Calculated properties

[r2SCAN on r2SCAN+rVV10 geometries] pristine Rh(111), surface Rh atom (bonded to 9 Rh, and to W of the adsorbate; level with the adsorbate-free surface's top heavy atom) beside reacted WCl6 (split into Cl5W (on Rh) and Cl (on Rh)), adsorbed at an areal density of 1.01/nm² (remark: other products may be lower): Bader charge of Rh (ground state) = -0.11 e, Bader charge of Rh (with the core hole, counting its charge) = -0.21 e